Computed values

Ti2ZrTe6 (P-31m), In_Ti defect, 1-in-6 replacement; rev-vdW-DF2; mean density of states in a window of roughly ±0.4 eV centred on E_F: 0.517 states/eV per atom
ordered KLiSe0.5Te0.5 (P4mm), neutral Se_Te defect, 48-atom cell, chemical potentials of the pure elements; PBEsol; formation energy: -0.47 eV
MoRu2 (P3m1); PBEsol; cell length a: 2.728 Å; c-axis lattice parameter: 26.05 Å
Zn2HgSe3 (Cc), (010) slab, thickness t = 18.5 Å; LDA; computed band gap: 0.89 eV
ZnCd2PbSe4 (Cm), (010) slab, thickness t = 6.4 Å; N12; electron affinity χ: 3.39 eV
ordered Ga0.8Al0.2P (R3m); r²SCAN; m_e*: 0.35 m₀
GaIn2Mg5 (I4/mmm), (100) slab, thickness t = 6.7 Å; r²SCAN; workfunction: 3.79 eV
Pt5Ir4 (I4/mmm), (110) slab, thickness t = 11.7 Å; r²SCAN; workfunction: 5.69 eV
Cu2AgPd3 (P-3m1); LDA (remark: doubtful: it includes the strain energy of another functional's geometry); formation energy from the elements: -0.03 eV per atom
Pd3Ge (Pnma), (010) slab, thickness t = 11.6 Å; HSE06; mean density of states in a window of roughly ±0.2 eV centred on E_F: 0.357 states/eV per atom
ErSeI (Pmmn); r2SCAN+D3(BJ) (remark: not the ground state); magnetization M: 1.00 Bohr magnetons per atom
PbZnTe2 (R3m); rVV10; harmonic mean of the directional hole effective masses: 0.342 m₀; VRH shear modulus G: 9.93 GPa; isotropic Young's modulus in the Voigt–Reuss–Hill (VRH) scheme: 26.15 GPa; second-order elastic constant C11: 51.53 GPa; second-order elastic constant C12: 19.97 GPa
Ba4Cu4Co2O4Se3S (Amm2); PBEsol; computed band gap: 0.00 eV
BiMnO3 (Pnma), (001) surface, 8.1 Å film; r²SCAN; mean density of states in a window of roughly ±0.2 eV centred on E_F: 0.072 states/eV per atom; near-E_F spin polarization: 100 %; largest local magnetic moment (spin contribution): 3.422 μB
Hf5C4N (C2/m), (100) slab, thickness t = 18.7 Å; PBEsol; workfunction: 4.07 eV
NbCrCN (P4/mmm), neutral V_C defect, calculated in a cell of 32 atoms; HSEsol; net spin magnetic moment per cell: 0.002 μB; largest local magnetic moment (spin contribution): 2.711 μB
ordered AlTa0.5Nb0.5O4 (Cm), Si_Al defect (site 1 of 2), 1-in-8 replacement; r²SCAN; cell length a: 12.10 Å; b-axis lattice constant: 3.764 Å; c-axis lattice parameter: 6.464 Å; ⟨d_NN⟩ (dopant site, 6-fold coordination): 1.811 Å; ΔV_atom/V_atom: -0.709 %
cotunnite HfO2 (Pnma), Au_Hf defect, 1-in-8 replacement; r²SCAN; cell length a: 5.648 Å; b-axis lattice constant: 3.350 Å; c-axis lattice parameter: 6.437 Å; ⟨d_NN⟩ (dopant site, 9-fold coordination): 2.392 Å; ΔV_atom/V_atom: 2.355 %
Ga3Ni4Mg (R-3m), Al_Ga defect (8-fold site), 1-in-12 replacement; optPBE-vdW; mean density of states in a window of roughly ±0.4 eV centred on E_F: 0.499 states/eV per atom
Mn3N2 (I4/mmm); PBEsol; cell length a: 2.815 Å; c-axis lattice parameter: 11.58 Å [experiment: a = 2.974, c = 12.126 Å (tetragonal)]
ordered RuGe0.25Si0.75 (P4/mmm); PBEsol; average volume per atom: 12.6 Å³ per atom
RuZr3Hf3S (P1); PBEsol+SOC; mean density of states in a window of roughly ±0.4 eV centred on E_F: 0.715 states/eV per atom
Ni4CaSi2 (P4_2/mnm), (001) slab, thickness t = 9.0 Å; PBEsol; mean density of states in a window of roughly ±0.2 eV centred on E_F: 0.688 states/eV per atom
AlNi2Ti (Fm-3m), Pb_Al defect, 1-in-8 replacement; LDA (remark: doubtful: it includes the strain energy of another functional's geometry); energy of substitution: 1.91 eV
stannite SnHgCu2Se4, Mg_Cu defect, 1-in-8 replacement; r²SCAN; cell length a: 5.921 Å; c-axis lattice parameter: 11.54 Å; ⟨d_NN⟩ (dopant site, 4-fold coordination): 2.583 Å; ΔV_atom/V_atom: 2.378 %
GeP (R-3m), nanosheet, number of layers: 1; HSE06+D3(BJ); E_vac − E_VBM: 6.25 eV
VTeI (P2_1/m), nanosheet, 2 monolayers; MVS; E_vac − E_VBM: 5.32 eV
Al2In5As4Sb3 (Cm), neutral As_Sb defect (next to 4 In), calculated in a cell of 28 atoms; PBE0; computed max. energy gap near E_F: 1.031 eV; computed HOMO-LUMO gap: 1.031 eV
Pt6Ba2SiAs (R-3m), (11-20) slab, thickness t = 13.4 Å; HISS; computed band gap: 0.00 eV
Ti3W2Zn (P4/mmm), (110) surface, 9.0 Å film; HLE17; mean density of states in a window of roughly ±0.2 eV centred on E_F: 1.404 states/eV per atom
ZnRhIrTa (I-4m2), neutral Ta_Zn defect, calculated in a cell of 32 atoms; PBEsol; mean density of states in a window of roughly ±0.4 eV centred on E_F: 0.386 states/eV per atom
ordered Rb0.2K0.8F, (110) slab, ~11 Å thick ({321} of the parent cubic lattice), outermost K replaced by Na; r²SCAN; electron affinity χ: 0.93 eV